Calculated properties

1. copper molybdate-III, point defect $\mathrm{Ru_{Mo}}$, 1 out of 4: DFT-HSE06 (remark: not the ground state; doubtful) calculated widest gap near the Fermi level 1.583 eV, calculated gap between filled and empty levels 1.583 eV, net spin moment of the cell 2 μB, largest spin moment on one atom 1.230 μB
2. MgPb4S4Se in Imm2: DFT-HSE06 calculated band gap 0.92 eV
3. Ba4OBr6 in P63mc, Cs substituting for Ba (10-fold site), 1 in 16: DFT-HSE06 substitution energy 4.05 eV
4. BiAs$_{3}$S$_{6}$ in P2$_{1}$/m, No. 11, 2D sheet, 1L nanosheet: rVV10 electron affinity 4.69 eV